Simulation summary

At the PBEsol on HSE06 geometries level, B on Al's site next to Li on Al's site in wurtzite AlN (P63mc) (charge 0, spin 1, about C1 symmetry, nucleus: Li with 4 N at 1.89 to 2.33 Å, part of the defect, 2.33 Å from the atom with the most spin) shows an a_iso(⁷Li) of -5.14 MHz, an anisotropic ⁷Li hyperfine constant b (A∥ = a + 2b) of -0.86 MHz, an e²qQ/h for ⁷Li of 0.35 MHz and a Voronoi atomic spin population ρ of 0.057 electrons.
At the PBEsol on HSE06 geometries level, a pair made of a Li substitutional on Mg and a vacant Mg site (LiMg–VMg) in MgO (charge -1, spin 1, about C2v symmetry, nucleus: Li with 6 O at 2.08 to 2.24 Å, part of the defect, 2.22 Å from the atom with the most spin) shows an a_iso(⁷Li) of -1.43 MHz, an anisotropic ⁷Li hyperfine constant b (A∥ = a + 2b) of -0.76 MHz, an e²qQ/h for ⁷Li of -0.01 MHz and a Voronoi atomic spin population ρ of -0.006 electrons.
At the DD-PBE0 on HSE06 geometries level, a pair made of a Ga substitutional on Si and interstitial Li (Ga_Si–Li_i) in α-quartz SiO2 (P3_221) (charge -1, spin 1/2, about C1 symmetry, nucleus: Li with 4 O at 1.80 to 2.05 Å and 1 Si at 2.63 Å, part of the defect, 2.74 Å from the atom with the most spin) (remark: this charge is never the stable one) shows an a_iso(⁷Li) of 1.18 MHz, an anisotropic ⁷Li hyperfine constant b (A∥ = a + 2b) of 0.93 MHz, an e²qQ/h for ⁷Li of -0.22 MHz and a Voronoi atomic spin population ρ of 0.004 electrons.
According to DD-PBE0 on HSE06 geometries, Li on Ga's site next to O on N's site in wurtzite GaN (P63mc) (charge 0, spin 1/2, about Cs symmetry, nucleus: Li with 2 N at 1.94 Å and 1 O at 2.01 Å, part of the defect, 2.43 Å from the atom with the most spin) has an a_iso(⁷Li) of -6.74 MHz, an anisotropic ⁷Li hyperfine constant b (A∥ = a + 2b) of 2.40 MHz, an e²qQ/h for ⁷Li of -0.34 MHz and a Voronoi atomic spin population ρ of 0.021 electrons.